{"compound": "HgCdSn₃Se₅", "space_group": "Cm, No. 8", "method": "GGA-PBE", "mean distance from the Hg site to its 5 nearest neighbours [Å]": 2.933}